First-principles data

When Zn2AlO2N (Cmc21) is calculated with DFT-r2SCAN, the Al NQCC (absolute value) is 7.27 MHz, the highest nuclear quadrupole resonance frequency of aluminum is 2.01 MHz, the Vzz(O) is -0.68 ×10²¹ V/m², the quadrupole asymmetry parameter for oxygen is 0.53, the O NQCC (absolute value) is 0.421 MHz and the highest nuclear quadrupole resonance frequency of oxygen is 0.121 MHz. When GaSnMoO6 (P42nm) is calculated with r²SCAN+U, the absolute value of the spin moment μS at the Mo site (SOC included) is 0.57 μ_B. We ran DFT-r2SCAN on ScZrAu2Ga2 (P-6m2) and found that its plasma energy is 3.06 eV, its rms Fermi velocity ⟨v_F²⟩^(1/2) is 3.22 ×10⁵ m/s, its figure of merit ρ0λ is 18.6 ×10⁻¹⁶ Ω m², its plasma frequency along the direction where it is lowest is 2.81 eV, its largest principal value of ωp is 3.52 eV and its resistivity–mean free path product along the best axis is 13.5 ×10⁻¹⁶ Ω m². When Sc2Pt2Ga3Si (Cm) is calculated with DFT-r2SCAN, the ρλ figure of merit along the worst transport axis is 39.7 ×10⁻¹⁶ Ω m². When LaNb(PO4)2(SO4) (Cc) is calculated with DFT-r2SCAN, the elastic stiffness constant C46 is -18.2 GPa. When Sc2Pd2Ge (C2/c) is calculated with DFT-r2SCAN, the Pd NQCC (absolute value) is 200 MHz, the highest nuclear quadrupole resonance frequency of palladium is 56.6 MHz, the Vzz(Ge) is -2.89 ×10²¹ V/m², the quadrupole asymmetry parameter for germanium is 0.48, the Ge NQCC (absolute value) is 13.7 MHz and the highest nuclear quadrupole resonance frequency of germanium is 2.24 MHz. When CaPtO3 (R-3) is calculated with DFT-HSE06, the calculated energy gap is 3.43 eV. When YMg4S5 (I4/mmm) is calculated with DFT-r2SCAN, the ρλ figure of merit along the worst transport axis is 771 ×10⁻¹⁶ Ω m².